Simulation summary

Ba3ScTi2O9 in P-3m1 / GGA-PBEsol / N(E) within ~0.4 eV of E_F: 0.554 states/eV per atom / electron spin polarization in an energy window around E_F: -13.99 % / maximum spin magnetic moment on a single atom: 0.083 Bohr magnetons
L10 FeNi in P4/mmm, Sn incorporated on the Ni sublattice (SnNi), 12.5% Sn doping / GGA-PBEsol / N(E) within ~0.4 eV of E_F: 0.865 states/eV per atom / electron spin polarization in an energy window around E_F: -34.74 % / net spin magnetisation per cell: 23.71 Bohr magnetons / maximum spin magnetic moment on a single atom: 2.511 Bohr magnetons